DFT results

r2SCAN+rVV10 run on Rb2Mg2S3 (C2/m) finished: mean Bader charge (Rb) = 0.81 e, mean Bader charge (Mg) = 1.67 e, mean Bader charge (S) = -1.65 e
r2SCAN+U run on V2Ga3Y3O12 (#15) finished: energy above hull = 0.0 meV/atom, density = 5.44 g/cm³
DFT-r2SCAN run on Ag5Au2Ge (Pbam) finished: states at the Fermi level per eV per atom of its element (Ag 4d) = 0.050, states at the Fermi level per eV per atom of its element (Au 5d) = 0.096, states at the Fermi level per eV per atom of its element (Ge 4s) = 0.096, states at the Fermi level per eV per atom of its element (Ge 4p) = 0.69
DFT-r2SCAN run on Ba2CuAu6Sn (C2/m) finished: electrons per atom (filled shells, Sn 5s) = 1.6, band centre from the Fermi level (filled shells, Sn 5s) = -7.94 eV, electrons per atom (filled shells, Sn 5p) = 3.3, band centre from the Fermi level (filled shells, Sn 5p) = -3.32 eV
DFT-r2SCAN run on W2MnB2 (Immm) finished: calculated band gap = 0.00 eV
DFT-r2SCAN run on Zn2EuSi2 (#139) finished: log moment slope with log volume = -0.02, hydrostatic bulk modulus = 75.9 GPa
DFT-r2SCAN run on IrRuNiBa3O9 (#164), 193Ir Mössbauer spectrum finished: isomer shift against Ir metal (Ir) = -0.20 mm/s
DFT-r2SCAN run on GaRhCa (#129) finished: formation energy = -0.76 eV per atom
DFT-r2SCAN run on ScHf2AlC (P4/mmm) finished: field gradient Vzz (Sc) = -9.90 ×10²¹ V/m², field gradient's asymmetry (Sc) = 0.00, quadrupole coupling size (Sc) = 52.7 MHz, highest NQR line (Sc) = 11.3 MHz, field gradient Vzz (Hf) = -62.5 ×10²¹ V/m², field gradient's asymmetry (Hf) = 0.19
DFT-HSE06 run on NiAg2K3Br9 (#11) finished: sizes of the largest moments within atomic spheres (Ni) = 1.54 μB, sizes of the largest moments within atomic spheres (Ag) = 0.20 μB, sizes of the largest moments within atomic spheres (Br) = 0.17 μB
r2SCAN+rVV10 run on C8H14O6 (#4) finished: energy above hull = 216 meV/atom, cohesive energy = 4.47 eV/atom, density = 1.59 g/cm³
DFT-r2SCAN run on Au6Zr2Mg (#12) finished: plasma frequency = 3.70 eV, rms Fermi velocity = 5.19 ×10⁵ m/s, resistivity times mean free path = 20.5 ×10⁻¹⁶ Ω m², lowest plasma frequency = 3.36 eV, highest plasma frequency = 4.31 eV, resistivity times mean free path along best axis = 16.2 ×10⁻¹⁶ Ω m²
r2SCAN+rVV10 shifted to the HSE06 gap run on Ag2BaGeSe3S (#8) finished: refractive index at 589 nm (at 5° from a) = 2.65, refractive index at 589 nm (nearly perpendicular to the ab plane) = 2.93, refractive index at 589 nm (along b) = 2.97
r2SCAN+U+rVV10 run on MoCuKCl6 (#15) finished: calculated band gap = 0.80 eV
r2SCAN+rVV10 run on Sr2BrCl3 (Amm2) finished: electron mass (along a) = 0.40 m_e, electron mass (along c) = 0.47 m_e, electron mass (along b) = 0.48 m_e
DFT-r2SCAN run on In2Ba2Si3O10S (#29) finished: mean Bader charge (Ba) = 1.65 e, mean Bader charge (In) = 1.91 e, mean Bader charge (Si) = 3.31 e, mean Bader charge (O) = -1.59 e, mean Bader charge (S) = -1.14 e